Simulation summary

[PBEsol ΔSCF on r²SCAN+rVV10 geometries] clean TiN(100) surface, surface Ti atom (bonded to 5 N, and to C of the adsorbate; 0.1 Å above the adsorbate-free surface's top heavy atom) beside the adsorbed product of the step ZnEt2 → ZnEt* + Et*, coverage 0.86 per nm² (remark: its lab check passed, but had no case like this; the product may have lower forms): Ti 2p3/2 BE shift from the substrate signal = 0.23 eV
[r²SCAN ΔSCF on r²SCAN+rVV10 geometries] hydroxylated anatase TiO2(001), with 4.7 terminal OH per nm², surface Ti atom (bonded to 5 O, and to F of the adsorbate; 1.6 Å below the adsorbate-free surface's top heavy atom) beside intact adsorbed XeF2, coverage 0.78 per nm² (remark: its lab check passed, but had no case like this; the real surface's full reconstruction is left out; at best metastable, as a reacted form is lower; less sure for a transition metal in a compound): Ti 2p3/2 BE shift from the substrate signal = -0.08 eV, initial-state contribution to the substrate-referenced titanium 2p3/2 binding-energy shift = -0.30 eV, Ti 2p3/2 XPS shift due to final-state effects, measured from the substrate's own peak = 0.22 eV
[r²SCAN ΔSCF on r²SCAN+rVV10 geometries] bare (001) surface of C54-TiSi2, Ti atom (in C9H24N3Ti; bonded to 3 N, and to 2 Si and Ti of the surface) of reacted Ti(NEtMe)4 (split into C9H24N3Ti (on Si and Ti) and C3H8N (on Ti)), coverage 0.64 per nm² (remark: its lab check passed, but had no case like this; the thin slab distorts; the surface is metastable, as it has a lower form; other products may be lower; less sure for a transition metal in a compound): Ti 2p3/2 BE shift from the substrate signal = 1.40 eV, initial-state contribution to the substrate-referenced titanium 2p3/2 binding-energy shift = 1.50 eV, Ti 2p3/2 XPS shift due to final-state effects, measured from the substrate's own peak = -0.10 eV